Formula & Space group & Case & Theory & Theoretical energy band gap [eV] & measured \\
\hline
rhombohedral WS$_2$ & - & -1.6% uniaxial strain along [1-100] & HLE17 & 1.45 & unstrained WS2 (3R, R3m): optical gap 2.07 eV \\
monoclinic SrBiBS$_4$ & C2/m, no. 12 & -2.4% biaxial strain in the (100) plane & hybrid DFT (HSE06) & 2.42 & - \\